First-principles data

cubic HfO2 (110) on top of orthorhombic ZnGeN2 (010)
functional: r²SCAN+rVV10 with HSE06 band edges
valence-band offset (HfO2 minus ZnGeN2): -1.73 eV
conduction-band offset (HfO2 minus ZnGeN2): 0.44 eV

crystalline NiRh/amorphous ZrO2, with 4.5 O/nm² at the interface
functional: r2SCAN meta-GGA
remark: a learned potential made the glass
vacuum work function of the separated metal slab: 5.841 eV
unrelaxed interfacial separation energy per unit area: 1.568 J m-2